Computed values

The B–vacancy complex (BGa–VGa) in zinc blende gallium(III) arsenide (space group F-43m) (charge -2, spin 1/2, about Cs symmetry, nucleus: As with 3 Ga at 2.42 to 2.45 Å, 3.78 Å from the atom with the most spin, mean of 2 alike) was studied in PBEsol on HSE06 geometries (remark: the isotropic part lacks core polarization; in a test radical the isotropic part was over 25% off the all-electron value), where its ⁷⁵As isotropic hfcc equals 113 MHz and its b(⁷⁵As) (anisotropic hf term, A∥ = a + 2b) equals 14.9 MHz.